DFT results

r2SCAN predicts that ZnBi2F8 (C2/m) has a theoretical largest E$_{g}$ near the Fermi energy of 5.087 eV and a theoretical occupied-unoccupied gap of 5.087 eV.
HSE06 gives a neutral phosphorus monovacancy (3-fold site) in trigonal Ca$_{3}$Cu$_{2}$Zn$_{2}$P$_{4}$ (No. 164) (33-atom cell, from the pure elements) (remark: doubtful: it includes the strain energy of another functional's geometry) a defect formation enthalpy ΔH$_{f}$ of 4.46 eV.
PBEsol predicts that tetragonal ScTiPd$_{2}$ (No. 123) has an E$_{form}$ of -0.68 eV atom⁻¹.
HSE06 predicts that a lithium-for-zirconium substitution (8-fold site) in tetragonal Zr$_{3}$GeO$_{8}$ (No. 121) (1 in 6) (remark: doubtful: it includes the strain energy of another functional's geometry) has an energy of substitution of 13.07 eV.
vdW-DF3-opt2 gives a neutral Sn vacancy (next to 4 Se and 2 Te) in PbSnSeTe (Pmm2) (32-atom cell, from the pure elements) (remark: doubtful: it includes the strain energy of another functional's geometry) a defect formation enthalpy ΔH$_{f}$ of 1.52 eV.
rVV10 gives monoclinic BiSb$_{3}$S$_{3}$Te$_{3}$ (No. 6) (remark: without LO-TO splitting) a highest Γ-point phonon frequency of 253 cm^-1.
PBEsol predicts that the (100) surface of Li2CdSiS4 (I-4) (14.0 Å film) has a surface formation energy of 0.55 J/m2.
r2SCAN predicts that a cadmium-for-gallium substitution (next to 1 Ga, 5 Hf and 3 Zn) in monoclinic Hf$_{3}$ZnGa$_{3}$ (No. 12) (1 in 18) has an a-axis length of 10.08 Å, a cell length b of 3.986 Å, a unit-cell parameter c of 13.14 Å, a doped-site bond distance d$_{avg}$, averaged over the 9 nearest neighbours of 2.813 Å and a relative change in volume per atom of 0.902 %.